Q: What does PBEsol give for ZrTiPd (space group No. 123)?
A: The mean atomic volume is 17.5 Å3/atom.

Task: estimate the PBEsol result for Ti$_{4}$Co$_{5}$Cu (space group No. 123).
Answer: mean atomic volume 12.2 Å3/atom